Ga2AlAs3 in Imm2; r2SCAN+D3(BJ)-ATM; cell volume per atom 23 A^3/atom
MnP-type PdSi in Pnma, (100) surface, 11.2 Å film; PW91; N(E) within ~0.2 eV of E_F 0.418 states/eV per atom
C2Hf3N3Zr2 in Cm, monoclinic, neutral Hf vacancy (site 3 of 3), calculated in a cell of 30 atoms; r2SCAN; N(E) within ~0.4 eV of E_F 0.193 states/eV per atom
C2SiSn in P3m1, trigonal; PET-OMAD-S (machine-learned potential); cell volume per atom 13 A^3/atom
GaAl2As3 in Imm2, (100) surface, 6.0 Å film; HSE06; valence band maximum below the vacuum level 5.7 eV
InGaN2 in Pmc21; PBE; length of lattice vector a 3.376 Å; unit cell dimension b 5.904 Å; c-axis length 5.506 Å; mass per unit volume 6.431 g/cm3; mean nearest-neighbour (NN) spacing 2.021 Å; shortest interatomic distance 1.963 Å
Cd6SSe5 in R3, Au substituting for Cd (site 3 of 4), 1 in 12; r2SCAN+D3(BJ) (remark: doubtful); total spin moment m_s of the cell 0.473 μB; largest local spin magnetic moment μ_spin 0.107 μB
AuGaSb2Te5 in P3m1, trigonal; rVV10; N(E) within ~0.4 eV of E_F 0.438 states/eV per atom
Al2GaInO6 in R3, rhombohedral; PBEsol; calculated maximum gap around the Fermi energy 3.152 eV; calculated gap between the highest occupied and lowest unoccupied levels 3.152 eV
AgCa in Cmcm, orthorhombic, (001) facet, 18.3 Å thick; PBEsol; vacuum work function 3.1 eV
Os2Si3 in Pbcn, orthorhombic; PBE0@PBE; calculated maximum gap around the Fermi energy 2.163 eV; calculated gap between the highest occupied and lowest unoccupied levels 2.163 eV; vs measured: band gap = 2.3 eV (direct, approximate)
C5Ta4Zr in R-3m, rhombohedral, Ta-site W (site 2 of 2), with 25% tungsten; r2SCAN; N(E) within ~0.4 eV of E_F 0.322 states/eV per atom
C2PbSi in R3m, rhombohedral, (11-20) facet, 6.8 Å thick; PBEsol; mean nearest-neighbour (NN) spacing 1.837 Å; z_max − z_min of the slab's atomic positions 6.691 Å; shortest interatomic distance 1.401 Å
TiVO4 in Cmmm; r2SCAN (remark: doubtful: it includes the strain energy of another functional's geometry); formation energy from the elements -2.9 eV per atom
Co5Ge2Si3 in C2/m; PET-OMat-S (machine-learned potential); G_H 24.38 GPa; Young's modulus E in the Hill approximation 69.55 GPa
C3Nb4Ta2 in C2/m, monoclinic, (110) facet, 11.9 Å thick; LDA; N(E) within ~0.2 eV of E_F 0.555 states/eV per atom
BiInSe3 in R3m, sheet, 2 layers; PET-OMAD-S+D3(BJ) (machine-learned potential); cleavage energy E_cl 0.7 J m-2
GeS2Se2Sn, 2D sheet; r2SCAN; E_vac − E_CBM 5.7 eV
rock-salt BiY in Fm-3m, cubic, (001) facet, 9.5 Å thick; RPBE; vacuum work function 3.6 eV
epsilon-NTa in P-62m, hexagonal, (10-10) facet, 16.6 Å thick; PBE; vacuum work function 4.4 eV; vs measured: NTa (phase not stated): work function = 4.3 eV (film, approximate, gate metal)
AlAsInP in R3m, rhombohedral, (11-20) facet, 10.3 Å thick; PBE; mean nearest-neighbour (NN) spacing 2.458 Å; z_max − z_min of the slab's atomic positions 9.156 Å; shortest interatomic distance 2.360 Å
PtZnGa8, (010) film, about 12 Å thick (on the ordered crystal's own axes), with Si for the outermost Ga; PW91; vacuum work function 4.5 eV
IrSi2Ti in P2_1/m, monoclinic, (001) facet, 12.0 Å thick; r2SCAN+rVV10; vacuum work function 5.0 eV
AlGaN2 in Cm, monoclinic; PBE; formation energy from the elements -0.9 eV per atom
alpha-Zr in P63/mmc, (10-10) surface, 11.0 Å film; PBEsol; mean nearest-neighbour (NN) spacing 3.107 Å; z_max − z_min of the slab's atomic positions 8.948 Å; shortest interatomic distance 3.078 Å
H6LiNaSi in F-43m, cubic, (110) facet, 10.0 Å thick; PBE; E_vac − E_CBM 3.0 eV
O4TiZr in Cm, monoclinic, Ti-site vanadium (4-fold site), with 16.7% vanadium; PBEsol; length of lattice vector a 12.62 Å; unit cell dimension b 3.903 Å; c-axis length 9.090 Å; average nearest-neighbor distance at the 4-coordinate dopant site 1.903 Å; volume change per atom 1.295 %
O4ScTa in I-4m2, tetragonal, (100) facet, 5.9 Å thick; PBEsol; valence band maximum below the vacuum level 6.4 eV
Ge2Si in P3m1, trigonal, neutral Ge-on-Si antisite defect (site 2 of 4), calculated in a cell of 36 atoms; HSE06; calculated maximum gap around the Fermi energy 1.048 eV; calculated gap between the highest occupied and lowest unoccupied levels 1.048 eV
Ge2STe in Cm, monoclinic, (010) facet, 10.0 Å thick; TPSS; E_vac − E_CBM 4.1 eV
HfO4Zr in Pmmn, orthorhombic; BLYP; calculated electronic band gap 4.2 eV
Al3As3Ga3PSb2 in P31m, trigonal; r2SCAN; electron effective mass 0.27 m₀